* CH2CO adsorbed on the Ir (100) facet: rev-vdW-DF2 minimum adsorbate–surface C–Ir distance 2.03 Å, minimum adsorbate–surface O–Ir distance 2.13 Å, intramolecular C–H bond length of the adsorbed species 1.09 Å, intramolecular C–C bond length of the adsorbed species 1.43 Å, intramolecular C–O bond length of the adsorbed species 1.38 Å
* CH3 on Al/Ir-terminated IrAl(110) with 2.9 preadsorbed PF3 per nm², periodic surface cell of 1.02 square nanometres: rev-vdW-DF2 minimum adsorbate–surface C–Ir distance 2.18 Å, intramolecular C–H bond length of the adsorbed species 1.10 Å